Calculated properties

| compound | case | method | remark | result |
|---|---|---|---|---|
| CsCl-type NiAl(110) / 4 atomic planes of bcc Mo(110) / CsCl-type NiAl(110) junction | lowest layer named first, shared in-plane supercell holding 4:6:4 surface cells, peak strain 2.5%, angle between close-packed rows across the lower interface 16°, across the upper 16° | LAK + Landauer transport | the same calculation in r2SCAN missed its lab check on sharp joins of pure metals; an idealized interface | RA 1.97 fΩ m²; mean probability of electron backscattering at the interface 67.4 %; Landauer–Büttiker conductance per unit area 0.3426 ×10¹⁵ S/m² |
| the Σ31 (7-32)[11-2] symmetric tilt grain boundary in fcc Ir | - | r2SCAN + Landauer transport | this method missed its lab check; may not be converged | RA 0.501 fΩ m²; mean probability of electron backscattering at the interface 50.4 %; Landauer–Büttiker conductance per unit area 1.007 ×10¹⁵ S/m² |
| asymmetric 48.9° grain boundary (1 -4 0)/(-10 -2 7) (Σ51) in fluorite AuAl2 | - | LAK + Landauer transport | the same calculation in r2SCAN missed its lab check on pure metals' clean boundaries | RA 1.24 fΩ m²; mean electron reflection probability for incidence from the (1 -4 0) grain 47.8 %; mean electron reflection probability for incidence from the (-10 -2 7) grain 47.1 %; Landauer–Büttiker conductance per unit area 0.3825 ×10¹⁵ S/m² |
| fcc Ir(111) / D022 Al3Nb(112) junction | bottom-up sequence, lattice matching 13:3 (surface cells), largest strain 2.2%, in-plane rotation of close-packed rows 21° per successive crystal | PBEsol + spin-orbit coupling + Landauer transport | the same calculation in r2SCAN missed its lab check on sharp joins of pure metals; an idealized interface; sensitive to the cell, as the crystal has few channels | RA 8.06 fΩ m²; mean reflection coefficient for electrons arriving from the bottom Ir layer 95.9 %; mean electron reflection probability for incidence from the upper Al3Nb 23.9 %; Landauer–Büttiker conductance per unit area 0.07435 ×10¹⁵ S/m² |
| fcc copper (111) junction containing 3 oxygen atoms per square nanometre at the interface | bottom to top, close-packed rows parallel, leads twinned | PBEsol + Landauer transport | the same calculation in r2SCAN missed its lab check on sharp joins of pure metals; an idealized interface | RA 0.337 fΩ m²; mean probability of electron backscattering at the interface 27.3 %; Landauer–Büttiker conductance per unit area 0.8101 ×10¹⁵ S/m² |
| the CsCl-type NiAl(110) / one sheet of 2H-MoS2 / CsCl-type NiAl(110) junction | listed from the bottom up, matched at 9:12:9 surface cells, strained by up to 1.7%, each crystal's close-packed rows turned from the last one's by 14° then 14°, taking the sheet's zigzag rows | PBEsol + Landauer transport | the same calculation in r2SCAN missed its lab check on sharp joins of pure metals; an idealized interface | RA 2.84 fΩ m²; mean probability of electron backscattering at the interface 74.5 %; Landauer–Büttiker conductance per unit area 0.2628 ×10¹⁵ S/m² |
| the Σ37 (750)[001] symmetric tilt grain boundary in bcc W | - | LAK + Landauer transport | the same calculation in r2SCAN missed its lab check | RA 1.71 fΩ m²; mean probability of electron backscattering at the interface 55.2 %; Landauer–Büttiker conductance per unit area 0.3223 ×10¹⁵ S/m² |
| sigma-3 asymmetric tilt grain boundary (441)/(225) with tilt axis [1-10] in fcc Rh | - | LAK + Landauer transport | the same calculation in r2SCAN missed its lab check | RA 0.199 fΩ m²; mean electron reflection probability for incidence from the (441) grain 31.3 %; mean electron reflection probability for incidence from the (225) grain 32.4 %; Landauer–Büttiker conductance per unit area 1.596 ×10¹⁵ S/m² |
| asymmetric 35.4° grain boundary (1 -4 1)/(-11 -4 5) (Σ27) in L12 Al3Li | - | LAK + Landauer transport | the same calculation in r2SCAN missed its lab check on pure metals' clean boundaries; a form of nearly equal energy has another resistance | RA 0.786 fΩ m²; mean probability of electron backscattering at the interface 41.4 %; Landauer–Büttiker conductance per unit area 0.5266 ×10¹⁵ S/m² |
| Σ51 (117)[1-10] symmetric tilt grain boundary in rock-salt ZrN | - | PBEsol + Landauer transport | the same calculation in r2SCAN missed its lab check on pure metals' clean boundaries | RA 1.42 fΩ m²; mean probability of electron backscattering at the interface 60.3 %; Landauer–Büttiker conductance per unit area 0.4243 ×10¹⁵ S/m² |
| Si-terminated fluorite CoSi2(111)/Cl/Si-terminated fluorite CoSi2(111) junction with 8.2 Cl atoms/nm² | stack given from the bottom upwards, close-packed rows parallel, two leads in alignment | LAK + Landauer transport | the same calculation in r2SCAN missed its lab check on sharp joins of pure metals; an idealized interface; a lower structure may exist | RA 70.4 fΩ m²; mean probability of electron backscattering at the interface 98.3 %; Landauer–Büttiker conductance per unit area 0.01397 ×10¹⁵ S/m² |
| Σ19 (331)[1-10] symmetric tilt grain boundary in CsCl-type RuAl | - | LAK + Landauer transport | the same calculation in r2SCAN missed its lab check on pure metals' clean boundaries | RA 1.11 fΩ m²; mean probability of electron backscattering at the interface 60.3 %; Landauer–Büttiker conductance per unit area 0.5428 ×10¹⁵ S/m² |
| pair of C49-ZrSi2(001) leads joined through 2.4 × 10¹⁴ atoms cm⁻² of oxygen | layers listed bottom to top, close-packed directions aligned | LAK + Landauer transport | the same calculation in r2SCAN missed its lab check on sharp joins of pure metals; an idealized interface; may not be converged | RA 1.04 fΩ m²; mean probability of electron backscattering at the interface 27.9 %; Landauer–Büttiker conductance per unit area 0.2680 ×10¹⁵ S/m² |
| (102)[010] symmetric tilt GB in C11b-structure WSi2 | - | LAK + Landauer transport | the same calculation in r2SCAN missed its lab check on pure metals' clean boundaries; a lower structure may exist; sensitive to the cell, as the crystal has few channels | RA 9.81 fΩ m²; mean probability of electron backscattering at the interface 59.2 %; Landauer–Büttiker conductance per unit area 0.06034 ×10¹⁵ S/m² |
| Σ3 (552)‖(112)[1-10] asymmetric tilt grain boundary in CsCl-type RhAl | - | LAK + Landauer transport | the same calculation in r2SCAN missed its lab check on pure metals' clean boundaries | RA 2.99 fΩ m²; mean electron reflection probability for incidence from the (552) grain 54.4 %; mean electron reflection probability for incidence from the (112) grain 55.6 %; Landauer–Büttiker conductance per unit area 0.1840 ×10¹⁵ S/m² |
| the bcc Ta(110) / fcc Rh(111) junction | listed from the bottom up, matched at 9:11 surface cells, strained by up to 0.3%, each crystal's close-packed rows turned from the last one's by 5° | PBEsol + spin-orbit coupling + Landauer transport | the same calculation in r2SCAN missed its lab check; an idealized interface | RA 0.805 fΩ m²; mean reflection coefficient for electrons arriving from the bottom Ta layer 56.8 %; mean probability of electron backscattering into the upper Rh for incidence from that side 64.8 %; Landauer–Büttiker conductance per unit area 0.7546 ×10¹⁵ S/m² |
| the (33-67)[1-100] symmetric tilt grain boundary in hcp Ru | - | PBEsol + Landauer transport | the same calculation in r2SCAN missed its lab check | RA 0.554 fΩ m²; mean probability of electron backscattering at the interface 48.5 %; Landauer–Büttiker conductance per unit area 0.8759 ×10¹⁵ S/m² |
| Σ3 (55-1)‖(117)[1-10] asymmetric tilt grain boundary in CsCl-type NiAl | - | PBEsol + Landauer transport | the same calculation in r2SCAN missed its lab check on pure metals' clean boundaries; a lower structure may exist | RA 0.680 fΩ m²; mean electron reflection probability for incidence from the (55-1) grain 42.4 %; mean electron reflection probability for incidence from the (117) grain 39.4 %; Landauer–Büttiker conductance per unit area 0.6014 ×10¹⁵ S/m² |
| CsCl-type NiAl(110) / 6 atomic planes of Ta-terminated anti-CdI2-type Ta2N(0001) / CsCl-type NiAl(110) junction | lowest layer named first, shared in-plane supercell holding 8:11:8 surface cells, peak strain 3.2%, angle between close-packed rows across the lower interface 8°, across the upper 8° | LAK + Landauer transport | the same calculation in r2SCAN missed its lab check on sharp joins of pure metals; an idealized interface | RA 2.18 fΩ m²; mean probability of electron backscattering at the interface 69.2 %; Landauer–Büttiker conductance per unit area 0.3181 ×10¹⁵ S/m² |
| (1 1 10)[1-10] symmetric tilt GB in C11b-structure MoSi2 | - | r2SCAN + Landauer transport | this method missed its lab check on pure metals' clean boundaries; sensitive to the cell, as the crystal has few channels; may not be converged | RA 12.2 fΩ m²; mean probability of electron backscattering at the interface 61.6 %; Landauer–Büttiker conductance per unit area 0.05063 ×10¹⁵ S/m² |
| asymmetric 68° grain boundary (6 1 -13)/(-6 5 -7) in D022 Al3Ti | - | LAK + Landauer transport | the same calculation in r2SCAN missed its lab check on pure metals' clean boundaries | RA 2.37 fΩ m²; mean electron reflection probability for incidence from the (6 1 -13) grain 56.3 %; mean electron reflection probability for incidence from the (-6 5 -7) grain 54.5 %; Landauer–Büttiker conductance per unit area 0.2335 ×10¹⁵ S/m² |
| Σ57 (774)[1-10] symmetric tilt grain boundary in bcc Mo | - | PBEsol + Landauer transport | the same calculation in r2SCAN missed its lab check | RA 0.873 fΩ m²; mean probability of electron backscattering at the interface 52.0 %; Landauer–Büttiker conductance per unit area 0.5961 ×10¹⁵ S/m² |
| boundary in a bicrystal of MnP-type NiSi twinned on (210) | - | LAK + Landauer transport | the same calculation in r2SCAN missed its lab check on pure metals' clean boundaries | RA 1.33 fΩ m²; mean probability of electron backscattering at the interface 44.6 %; Landauer–Büttiker conductance per unit area 0.3367 ×10¹⁵ S/m² |
| bcc Mo(110) / 9 atomic planes of O-terminated monoclinic MoO2(010) / bcc Mo(110) junction | lowest layer named first, shared in-plane supercell holding 12:3:12 surface cells, peak strain 2.8%, angle between close-packed rows across the lower interface 12°, across the upper 12° | LDA + Landauer transport | the same calculation in r2SCAN missed its lab check on sharp joins of pure metals; an idealized interface; a layer is distorted or partly rebuilt; its magnetic state is unsure; a lower structure may exist | RA 3.57 fΩ m²; mean probability of electron backscattering at the interface 81.5 %; Landauer–Büttiker conductance per unit area 0.2285 ×10¹⁵ S/m² |